When a-Si$_{38.6}$Mg$_{3.8}$O$_{10.4}$N$_{47.2}$ is calculated with r2SCAN+rVV10 (remark: a learned potential made the glass), the mass density (ρ) is 2.953 g cm⁻³, the Young's modulus is 215.338 GPa, the average cation CN is 4.075, the average nearest-neighbor bond length is 1.770 Å and the E$_{form}$ is -1.370 eV per atom.